DFT results

When the (112) facet of high-temperature Ru<sub>2</sub>Ge<sub>3</sub> is calculated with PET-MAD, on structures that it relaxed and DFT didn't (remark: on (112), next to Ru), the barrier to splitting adsorbed H2S by a learned potential, which relaxed the structures is 0.51 eV, the transition-state energy for splitting H2S by a learned potential, which relaxed the structures is -0.92 eV and the energy of H2S's fragments side by side by a learned potential, which relaxed the structures is -1.31 eV.